Computed values

We ran r2SCAN meta-GGA on CsGaVO4 (space group Imm2) and found that its highest spin moment of any atom is 0.870 μ_B.
We ran GGA-PBEsol on rhombohedral Ga$_{4}$NPAs$_{2}$ (space group R3m) and found that its volume is 19.1 Å^3/atom.
When orthorhombic Sc$_{3}$CoC$_{4}$ (space group Immm) (biaxially strained by +1.5% in the (001) plane) is calculated with PET-MAD-S 1.6 (machine-learned potential), the energy difference ΔE with respect to the unstrained lattice is 5.280 meV per atom and the average in-plane stress (σ$_{xx}$ + σ$_{yy}$)/2 (tensile > 0) is 5.005 GPa.
When monoclinic Sc$_{2}$BiFeO$_{6}$ (space group Cm) (biaxially strained by -1% in the (001) plane) is calculated with GGA-PBEsol, the longest Sc–neighbour distance in the first coordination sphere is 2.093 Å and the relative change in the (001) interplanar spacing is 0.615 %.
We ran MACE-MPA-0 (machine-learned potential) on rhombohedral VTaSi$_{2}$ (space group R-3m) and found that its ΔH$_{f}$ is -0.07 eV per atom.
When tetragonal Sr$_{2}$ZrTiO$_{6}$ (space group P4mm) (keeping the Ba$_{2}$ZrTiO$_{6}$ lattice) is calculated with HSE06 hybrid DFT, the computed E$_{g}$ is 4.06 eV.
We ran PET-OMat-S (machine-learned potential) on trigonal AlBNP (space group P3m1) (remark: doubtful: it includes the strain energy of another functional's geometry) and found that its ΔH$_{f}$ is -0.36 eV per atom.
When orthorhombic MnAlF$_{5}$ (space group Cmcm) (nonmagnetic calculation) is calculated with DFT-LDA (remark: doubtful: it includes the strain energy of another functional's geometry), the energy difference ΔE with respect to the ferromagnetically initialised state is 3321 meV per Mn atom.